DFT results

clean (-111)-oriented monoclinic HfO2 surface, surface Hf atom (bonded to 6 O, and to N of the adsorbate; 0.8 Å below the adsorbate-free surface's top heavy atom; one of 2 alike) beside intact adsorbed Ta(NMe2)5, at a coverage of 0.76/nm² | r2SCAN ΔSCF on r2SCAN+rVV10 geometries (remark: its lab check passed, but had no case like this; partly dissociated, with a bond stretched by over 18%; its calibration, in a metal, may not carry over; less sure for a transition metal in a compound) | Hf 4f7/2 binding energy (referenced to the vacuum level of the adsorbate-free surface, calibrated to one measured line): 21.45 eV
C2H6_ad → 2 CH3_ad on Al/Ru-terminated RuAl(110) | harmonic transition-state theory on RPBE//rev-vdW-DF2 (remark: only an estimate, as no saddle converged; the reactant is unbound in this method, so this means little) | base-10 logarithm of the forward reaction rate constant in s⁻¹ at 200 °C: -13.5 | base-10 logarithm of the forward reaction rate constant in s⁻¹ at 300 °C: -9.1 | base-10 logarithm of the forward reaction rate constant in s⁻¹ at 400 °C: -5.9
gallium mononitride (GaN), Cd_Ga-Ca_Ga pair, spin-polarized, total moment 0 μB at charge state 0 and 1 μB at charge state -1 | r2SCAN (remark: the spin is unsure; may be a broken-symmetry spin state; depends on the cell's size; such values missed their lab check) | Franck–Condon shift d_FC in charge state 0, from the geometry of charge state -1: 0.16 eV | Huang–Rhys factor for lattice relaxation after the charge-state change -1 → 0, evaluated in charge state 0: 2.2 | effective vibrational energy ħΩ of the charge 0 state along the 0/-1 configuration coordinate: 29 meV | Franck–Condon shift d_FC in charge state -1, from the geometry of charge state 0: 0.16 eV | Huang–Rhys factor for lattice relaxation after the charge-state change 0 → -1, evaluated in charge state -1: 2.2 | effective vibrational energy ħΩ of the charge -1 state along the 0/-1 configuration coordinate: 33 meV
niobium subnitride (Nb2N) [#162], point defect Ti_i | r2SCAN | partial charge on titanium from Bader analysis: 0.48 e | magnetic moment on the Ti atom: 0 Bohr magnetons | V_rel: 18.4 Å^3 | nearest Ti–N separation: 2.22 Å | nearest Ti–Nb separation: 2.30 Å